Calculations on the band of the antisymmetric Hf-O stretch of O bonded to C and Hf (one mode per cell) at the reacting site after the step O-Hf(OMe)3* → O-HfH(OMe)2* + H2C=O (earlier: Hf(OMe)4 monomer binds at O-H and loses OMe as MeOH) on α-cristobalite SiO2(101) surface with 4.9 single silanol groups per nm² (A_cell = 1.6 nm²) with PBEsol (remark: another conformer than in r2SCAN+rVV10; the product may have lower forms) yield a mean bond distance of the stretching bonds of 2.008 angstrom.